DFT results

Compound & Space group & Method & Result \\
\hline
Ca$_{6}$CuPd$_{2}$Au$_{3}$ & Cmmm & r²SCAN & mean distance from Cu to its 8 nearest neighbours 3.074 Å \\
CuAu$_{3}$Ag$_{2}$In$_{4}$Sn$_{2}$ & Fmm2 & r²SCAN & mean distance from Cu to its 8 nearest neighbours 2.694 Å \\
CoCuPt$_{2}$NiAl$_{5}$ & Amm2 & r²SCAN & mean distance from Cu to its 8 nearest neighbours 2.581 Å \\
Ag$_{4}$CuNi$_{4}$ & C2/m & r²SCAN & mean distance from Cu to its 8 nearest neighbours 2.467 Å; mean distance from Ni to its 8 nearest neighbours 2.493 Å \\